Simulation summary

DFT (r2SCAN) predicts that trigonal GaIn2Te3 (P-3m1) (remark: doubtful) has a density of states within about 0.2 eV of the Fermi energy of 0.382 states/eV per atom. RPBE predicts that monoclinic Ti2SiGe (C2/m) has a density of states within about 0.2 eV of the Fermi energy of 0.568 states/eV per atom, a Hill-averaged shear modulus GH of 49.53 GPa and a Young's modulus (Voigt–Reuss–Hill average) of 129.8 GPa. optB88-vdW predicts that tetragonal Ru2NbTa (P4/mmm) ((001) plane strained biaxially by -1.6%) has a density of states within about 0.2 eV of the Fermi energy of 0.846 states/eV per atom, an average electron speed at the Fermi level of 4.080 10⁵ m/s and an average in-plane normal stress (+ tensile, − compressive) of -4.820 GPa. DFT (PBE) gives FeAlNSb (P3m1) a density of states within about 0.2 eV of the Fermi energy of 0.565 states/eV per atom and an average electron speed at the Fermi level of 5.024 10⁵ m/s. DFT (r2SCAN) predicts that V2HfTa2C5 (Immm) (-1.6% biaxial strain in the (010) plane) (remark: doubtful: the k-mesh, or the interpolation on it, may be too coarse) has a density of states within about 0.2 eV of the Fermi energy of 0.357 states/eV per atom. PBEsol+SOC predicts that a sheet of Pt3Te2 (+2% biaxial strain in its plane) (remark: doubtful) has a density of states within about 0.2 eV of the Fermi energy of 0.392 states/eV per atom. DFT (PBEsol) predicts that B2 IrAl (remark: doubtful) has a density of states within about 0.2 eV of the Fermi energy of 0.258 states/eV per atom. DFT (PBE) predicts that Hf2GeSiSe2 (P-4m2) (on the lattice of Hf2GeSiTe2) (remark: doubtful: it relaxed to a cell whose proportions differ from the given one's by over 8%) has a density of states within about 0.2 eV of the Fermi energy of 0.216 states/eV per atom. DFT (PBEsol) gives orthorhombic ZrHf3CN3 (Pmm2) ((001) plane strained biaxially by -2%) a density of states within about 0.2 eV of the Fermi energy of 0.270 states/eV per atom, an E_strain of 17.75 meV per atom and an average in-plane normal stress (+ tensile, − compressive) of -12.37 GPa. r2SCAN+rVV10 predicts that hexagonal ReWSe4 (P-6m2) (at p = 3 GPa) has a density of states within about 0.2 eV of the Fermi energy of 0.384 states/eV per atom, a spin polarization near the Fermi level of 36.39 % and a maximum atom-resolved spin moment of 0.650 μ_B. DFT (PBE) gives HfN (P63mc) a density of states within about 0.2 eV of the Fermi energy of 0.705 states/eV per atom and an average electron speed at the Fermi level of 4.120 10⁵ m/s. revPBE gives hexagonal Ga2AgZr6 (P-62m) a density of states within about 0.2 eV of the Fermi energy of 1.048 states/eV per atom. DFT (PBE) predicts that rock-salt ZrN (Fm-3m) has a density of states within about 0.2 eV of the Fermi energy of 0.326 states/eV per atom and an average electron speed at the Fermi level of 10.36 10⁵ m/s. r2SCAN+rVV10 gives rhombohedral Sn2Au3Ni3 (R-3m) ((10-10) plane strained biaxially by +3%) a density of states within about 0.2 eV of the Fermi energy of 0.435 states/eV per atom. vdW-DF-C09 gives tetragonal TaSe4 (P4/mcc) a density of states within about 0.2 eV of the Fermi energy of 0.265 states/eV per atom. DFT (LDA) predicts that BiSb3Te6 (Cm) (+3% biaxial strain in the (100) plane) (remark: doubtful) has a density of states within about 0.2 eV of the Fermi energy of 0.062 states/eV per atom. DFT (LDA) gives AlB2-type YB2 (uniaxial [1-100] strain of +1.5%) a density of states within about 0.2 eV of the Fermi energy of 0.321 states/eV per atom, an average electron speed at the Fermi level of 6.069 10⁵ m/s, an E_strain of 2.720 meV per atom and a σ (uniaxial, tension positive) of 5.130 GPa. DFT (PBEsol) gives Ti2AgCu (P4mm) (+3.38% shear strain between [001] and [100]) a density of states within about 0.2 eV of the Fermi energy of 0.582 states/eV per atom, an average electron speed at the Fermi level of 3.692 10⁵ m/s, an E_strain of 5.102 meV per atom and a shear stress τ of 3.131 GPa. PW91 predicts that NiCuAl2 (Imm2) (+1% uniaxial strain along [001], other dimensions held) has a density of states within about 0.2 eV of the Fermi energy of 0.374 states/eV per atom and an average electron speed at the Fermi level of 6.839 10⁵ m/s. DFT (PBEsol) gives orthorhombic NiPtFeMn (Pmmm) ((010) plane strained biaxially by +1.5%) (remark: not the ground state) a density of states within about 0.2 eV of the Fermi energy of 1.213 states/eV per atom, a spin polarization near the Fermi level of 27.83 %, a maximum atom-resolved spin moment of 2.682 μ_B, an E_strain of 4.938 meV per atom and an average in-plane normal stress (+ tensile, − compressive) of 3.900 GPa. DFT (PBEsol) gives LiNiO2 (P4/mmm) (on the lattice of LiTiO2) a density of states within about 0.2 eV of the Fermi energy of 0.777 states/eV per atom, an average electron speed at the Fermi level of 3.240 10⁵ m/s, a spin polarization near the Fermi level of -19.60 %, a Hill-averaged shear modulus GH of 73.96 GPa, a Young's modulus (Voigt–Reuss–Hill average) of 182.8 GPa and an elastic constant C11 of 179.3 GPa. revPBE predicts that CsCl-type ZrCu ((111) plane strained biaxially by +3%) has a density of states within about 0.2 eV of the Fermi energy of 1.214 states/eV per atom, an average electron speed at the Fermi level of 2.991 10⁵ m/s, a spin polarization near the Fermi level of -12.39 % and a maximum atom-resolved spin moment of 0.373 μ_B. DFT (PBEsol) predicts that tetragonal Ga2Pt (I4/mcm) has a density of states within about 0.2 eV of the Fermi energy of 0.393 states/eV per atom. DFT (PBEsol) gives monoclinic AlCd2Ru (Pm) (constrained to the NiCd2Al lattice) a density of states within about 0.2 eV of the Fermi energy of 0.772 states/eV per atom.